Calculated properties

According to r2SCAN, MoW4V2 [P1] has an average Bader volume of V of 10.5 Å3, an average Bader volume of W of 17.2 Å3 and an average Bader volume of Mo of 15.6 Å3.
According to r2SCAN, AgCu7 [C2/m] has an average Bader volume of Cu of 11.8 Å3 and an average Bader volume of Ag of 15.1 Å3.
At the r2SCAN level, Pd6TiMg [P4/mmm] shows an average Bader volume of Mg of 5.5 Å3, an average Bader volume of Ti of 9.5 Å3 and an average Bader volume of Pd of 17.5 Å3.
According to r2SCAN, TiNbCP [P-3m1] has an average Bader volume of Ti of 8.8 Å3, an average Bader volume of Nb of 11.8 Å3, an average Bader volume of C of 12.8 Å3 and an average Bader volume of P of 19.1 Å3.